Computed values

Q: What does DFT (PBEsol) give for the (001) face of I5La3Si (P-1) (film thickness 9.1 Å)?
A: The CBM depth below vacuum is 3.45 eV.

Task: estimate the DFT-LDA result for an isolated sheet of silver(I) nitrite (Imm2) (2-layer stack).
Answer: CBM depth below vacuum 5.95 eV

Task: estimate the HSE06@PBE result for the (010) surface of Al6As5P (Cm) (6.0 Å film).
Answer: CBM depth below vacuum 4.82 eV

Task: estimate the HSE06@PBE result for the (11-20) face of rubidium hexafluoroarsenate(V) (R-3) (film thickness 11.4 Å).
Answer: CBM depth below vacuum 3.16 eV